Q: What does r2SCAN+D4 give for NH₂S₃Cl₄ [#1]?
A: The calculated least direct gap is 2.61 eV.

Q: What does DFT-r2SCAN give for BaP3 [C2/m]?
A: The net magnetic moment is 0.0 μB per atom.

Task: estimate the the learned potential PET-OMATPES, at its own relaxed structure and not DFT's result for MnPt4P2 [P42/mnm].
Answer: volume in a learned potential, at its own relaxed structure 15.44 Å³ per atom, formation energy in a learned potential, at its own relaxed structures -0.466 eV per atom and energy above rivals in a learned potential, at its own relaxed structures 198 meV per atom

Task: estimate the r2SCAN+U result for potassium nickel cobalt fluoride (K₂Ni₂CoF₉) [#129].
Answer: volume 13 Å³ per atom

Q: What does r2SCAN+rVV10 give for GdCrN₆H₁₂ [#148]?
A: The net magnetic moment is 0.5 μB per atom.

Task: estimate the DFT-r2SCAN result for gadolinium zirconium nitride (GdZrN₂) [#166].
Answer: formation energy -1.9 eV per atom

Q: What does r2SCAN+D4 with independent particles and HSE06's gap give for AlBi₂Te₂Br₅ [#2] (gap: HSE06, wavelength: 589, thickness: 500)?
A: The electronic permittivity by independent particles is 6.96.

Task: estimate the an optimally tuned hybrid with spin-orbit coupling result for chalcopyrite silver thioaluminate [#122].
Answer: calculated band gap 3.8 eV
As measured, it has a band gap of 3.13 eV (chalcopyrite).